Calculated properties

compound  symmetry  functional  result
Hf₆SnSiO₁₆  C2/m, no. 12  SevenNet-0 (machine-learned potential)  formation energy -3.15 eV atom⁻¹
Zr₃Al  Pm3̄m, no. 221  DFT-LDA  DOS near EF (about ±0.2 eV) 0.726 states/eV per atom; mean carrier speed at the Fermi energy 3.275 10⁵ m/s